DFT results

Q: What does optB86b-vdW give for BiCuOSe (bismuth copper selenium oxide) (P4/nmm, no. 129)?
A: The isotropic shear modulus is 33.3 GPa, the isotropic Young's modulus is 88.2 GPa, the isotropic Poisson's ratio is 0.323, the elastic constant C11 is 146 GPa, the elastic constant C12 is 66.0 GPa and the elastic constant C13 is 61.1 GPa.
Measurements on it find a Young's modulus of 76.5 GPa (tetragonal, ZrSiCuAs type) and a Poisson's ratio of 0.25 (298 K).

Task: estimate the HSEsol result for NiCr2O4 (Fd-3m).
Answer: isotropic shear modulus 67.4 GPa, isotropic Young's modulus 182 GPa and isotropic Poisson's ratio 0.351